Calculated properties

ilmenite-type ZnMnO₃(10-14) surface, O-terminated, with 2 O beneath, from the bulk band edges; HSE06; electron affinity: 4.84 eV